We ran evGW0@r2SCAN on CdAlSbTe [R3m] (on the lattice of ZnAlSbTe) and found that its calculated Eg (direct) is 2.641 eV.

When Na3Ag2F4Br [#8] is calculated with DFT (r2SCAN), the effective mass of electrons is 0.48 m₀.

When KNaLiVTe4 [#82] is calculated with DFT-PBEsol, the frequency of the lowest Γ-point optical mode (negative values denote imaginary frequencies) is 28.80 cm⁻¹.

When ordered TiSi0.5Ge0.5 [#65] is calculated with DFT-PBEsol, the calculated energy gap is 0.0 eV.

When Ta2Si [I4/mcm] (-1.2% biaxial strain in the (110) plane) is calculated with OFR2, the V/N is 16 Å³ per atom.

When Y2NO [R-3m] (on the lattice of Sc2NO) is calculated with DFT-PBEsol, the calculated energy gap is 0.0 eV.

When RuNi2Al3 [#123] is calculated with DFT (r2SCAN) (remark: without LO-TO splitting), the highest-frequency Γ mode without LO–TO splitting is 383 cm⁻¹.

When VAu [#129] (on the lattice of TiAu) is calculated with r2SCAN+SOC, the net spin moment is 0.5 μB/atom.

We ran DFT (r2SCAN) on ScTiFe2Re2 [Imm2] (remark: doubtful) and found that its mean density of states in a window of roughly ±0.4 eV centred on EF is 0.664 states/eV per atom, its spin polarization near the Fermi level is 17.26 %, its highest phonon frequency at q = 0 for the cell used in the calculation is 339.8 cm⁻¹ and its max. atomic spin moment ms is 2.549 μB.

We ran BEEF-vdW on Ga3BP4 [#25] (remark: doubtful: it includes the strain energy of another functional's geometry) and found that its heat of formation is -0.3 eV/atom.

We ran DFT (r2SCAN) on CoNi3Mn2 [#10] (on the lattice of CoNi3Al2) (remark: without LO-TO splitting) and found that its highest-frequency Γ mode without LO–TO splitting is 312 cm⁻¹.

When ordered Ga0.5Al0.5P [#156] is calculated with PBEsol on HSE06 bands + spin-orbit coupling, the mobility of holes parallel to the basal plane at T = 300 K is 194.7 cm²/Vs, the hole mobility parallel to c at T = 300 K is 119.7 cm²/Vs, the longitudinal hole mobility μh (along the stress, T = 300 K) is 194.7 cm²/Vs and the average hole mobility perpendicular to the stress at 300 K is 157.2 cm²/Vs.